rev-vdW-DF2 predicts that the reaction Al(CH3)2(Cp)* → Al(CH3)2* + (Cp)* on Al-terminated Al3Ta(110) (remark: this method puts whole depositions too far uphill) has a reaction energy at infinite separation of the adsorbed species of 0.07 eV.

ωB97M(2)//PBE0-D3(BJ) predicts that the gas-phase reaction W(CO)5(thf) → W(CO)5 + THF (thf: tetrahydrofuran) (remark: this method missed its lab check) has a bond dissociation energy at 298 K (as an enthalpy) of 129.0 kJ mol⁻¹.

r²SCAN-D4//ωB97X-D3(BJ) gives the gas-phase dissociative electron attachment e⁻ + Ga(acac) → Ga⁻ + acac (acac: acetylacetonato) (remark: not checked against measurements; an atom's spin-orbit lowering may be too small) a minimum energy thermochemically required for the reaction at 0 K of 3.90 eV.

r²SCAN+rVV10 predicts that F/Al(110) with 2.2 F atoms nm⁻² adsorbed on the originally clean surface (0.90 nm² supercell) (remark: this method missed its lab check on level shifts) has a work function (WF) of 5.18 eV and a work-function difference, modified minus unmodified surface of 1.00 eV.